First-principles data

Task: estimate the HSE06 result for Po1 Se2 (R-3m).
Answer: theoretical E_g (direct) 0.652 eV

Task: estimate the HSE06 result for S4 Te1 Zn5 (I-4).
Answer: theoretical E_g (direct) 2.871 eV and directional harmonic mean hole mass ⟨1/m_h*⟩⁻¹ 0.421 m0

Task: estimate the MS1 result for Hg2 Mg3 Se5 (I-4m2) ((001) biaxial strain, ε = -0.75%).
Answer: theoretical E_g (direct) 0.852 eV

Q: What does HSEsol give for Al1 La4 O12 Y3 (P-1)?
A: The theoretical E_g (direct) is 5.939 eV.